Calculated properties

Crystal  Case  Theory  d(O_ads–Mo_surf), shortest [Å]  Longest C-H bond length in the adsorbate [Å]  Intra-adsorbate C–O bond length [Å]  Intra-adsorbate O–H bond length [Å]
CH3OH adsorbed on I-precovered Mo(321) with 5.4 I atoms per nm²  in-plane cell area 1.11 nm²  rev-vdW-DF2  2.38  1.10  1.46  0.99